Computed values

When Cd replacing Al (12-fold site) in Mn3CoAl4 (P4/mmm, tetragonal) (1 in 16) is calculated with r²SCAN, the density of states within about 0.4 eV of the Fermi energy is 0.486 states/eV per atom, the spin polarisation near the Fermi level is -31.46 %, the net spin magnetisation per cell is 32.86 μB and the highest spin magnetic moment among all atomic sites is 3.059 μB.

We ran r2SCAN-L on Pd7SeTe8 (Cm, monoclinic) (far pair) and found that its density of states within about 0.4 eV of the Fermi energy is 0.574 states/eV per atom.

When Te replacing Se (site 1 of 3) in Sc6SbSe5 (C2/m, monoclinic) (1 in 20) is calculated with PBEsol, the density of states within about 0.4 eV of the Fermi energy is 0.566 states/eV per atom.

When Si replacing Sn (site 3 of 3) in Sn3Ge4 (P-1, triclinic) (1 in 12) is calculated with PBEsol, the density of states within about 0.4 eV of the Fermi energy is 0.085 states/eV per atom.

We ran HSE06 on B replacing S (site 1 of 2) in Sc8P3S4O (R-3m, rhombohedral) (1 in 8) and found that its density of states within about 0.4 eV of the Fermi energy is 0.285 states/eV per atom.

When InTeS (Cmcm, orthorhombic) is calculated with r2SCAN+D4+SOC, the density of states within about 0.4 eV of the Fermi energy is 0.181 states/eV per atom.

When a neutral Nb vacancy (16-fold site) in Nb4SiC2 (Cmcm) (42-atom cell) is calculated with r²SCAN, the density of states within about 0.4 eV of the Fermi energy is 0.379 states/eV per atom.

When neutral Y on the Sr site in SrY3In4 (P4/mmm, tetragonal) (32-atom cell) is calculated with HSE06, the density of states within about 0.4 eV of the Fermi energy is 0.473 states/eV per atom.

When SrCa2Cu2 (P4/mbm, tetragonal) is calculated with r²SCAN, the density of states within about 0.4 eV of the Fermi energy is 0.678 states/eV per atom.

We ran r²SCAN on the neutral Hf vacancy (15-fold site) in Hf5Pt3 (I4/mcm, tetragonal) (32-atom cell) and found that its density of states within about 0.4 eV of the Fermi energy is 0.896 states/eV per atom.

We ran r2SCAN-L on the neutral Hf vacancy in Hf4NbN4 (I4/m, tetragonal) (36-atom cell) and found that its density of states within about 0.4 eV of the Fermi energy is 0.374 states/eV per atom.

When Pt replacing Ge in Heusler MnCo2Ge (1 in 8) is calculated with PBEsol, the density of states within about 0.4 eV of the Fermi energy is 0.593 states/eV per atom, the spin polarisation near the Fermi level is 39.45 %, the net spin magnetisation per cell is 37 μB and the highest spin magnetic moment among all atomic sites is 2.955 μB.